compound  symmetry  case  theory  remark  result  lab value
TaRh₂Al₅  I4/mmm, #139  pressure: 6 GPa  SCAN  -  DOS within ~0.2 eV of E_F 0.150 states/eV per atom  -
Ta₃Nb₂W₃  Immm, #71  -  DFT-r2SCAN  -  E_form -0.07 eV atom⁻¹  -
Ga₆PAs₅  C2, #5  +1% [100] uniaxial strain  DFT-r2SCAN  -  m_e* 0.06 mₑ  -
InAlTeSe₂  Cm, #8  at the lattice parameters of InAlTeS₂  r2SCAN+D3(BJ)  -  orientationally averaged effective hole mass (harmonic average) 0.480 mₑ  -
C₁₄H₁₄N₄O₆  P-1, #2  pressure: 1.5 GPa  GLLB-SC  doubtful  m_e* 4.22 mₑ  -
ordered GaTe₀.₅S₀.₅  R3m, #160  -  rev-vdW-DF2  -  m_e* 0.19 mₑ  -
cubic BAs  F-43m  -  DFT-PBEsol  -  calculated band gap 1.09 eV  band gap = 1.82 eV (zincblende)
Zr2SiC  P63/mmc  -  DFT-r2SCAN  -  DOS within ~0.2 eV of E_F 0.358 states/eV per atom; Hill-averaged shear modulus G_H 100.6 GPa; polycrystalline Young's modulus (Hill) 249.0 GPa; C11 272.6 GPa; C12 83.10 GPa; C13 107.3 GPa  -
ZrIr₂Au  P4/mmm, #123  -  vdW-DF-cx  -  C13 208.2 GPa; C33 367.9 GPa; C44 156.1 GPa; Hill-averaged Poisson ratio 0.295; v_L (polycrystal) 4.915 km s⁻¹; polycrystalline transverse sound velocity 2.649 km s⁻¹  -
V₂MoIr₉  P4/mmm, #123  -  HSEsol  -  calculated band gap 0.00 eV  -
Cu₂ZnSiSSe₃  P1, #1  -  DFT-PBEsol  -  volume per atom 20.0 Å^3/atom  -
La8As4Sb3P  I4/mmm  +1.5% uniaxial strain along [001]  DFT-r2SCAN  -  strain energy 2.915 meV per atom; axial stress under uniaxial loading (tensile positive) 1.915 GPa  -
yttrium selenide fluoride (YSeF)  P6₃/mmc, #194  at the lattice parameters of YSF  DFT-PBEsol  -  orientationally averaged effective hole mass (harmonic average) 0.409 mₑ  -
TcCl6  P-31m  -  DFT (LDA)  doubtful: the smearing may have much effect on the result  largest local magnetic moment (spin contribution) 0.000 μB  -
MgPb3S2SeTe  I4mm  +1.6% uniaxial strain along [110]  DFT-PBEsol  -  E_onset (α = 10 μm⁻¹) 1.410 eV; reflectance (589 nm) 49.69 %; refractive index n (λ = 589 nm) 4.848; extinction coefficient at 589 nm 2.086; refractive index n (λ = 193 nm) 1.248; extinction coefficient at 193 nm 1.951  -
Ir₂Ni  P-3m1, #164  -0.75% (11-20) biaxial strain  PBEsol+DMFT  -  largest local d moment surviving at long times in the paramagnet 0.149 μB; largest instantaneous d-shell moment m_inst 1.050 μB; quasiparticle mass enhancement 1/Z 1.267  -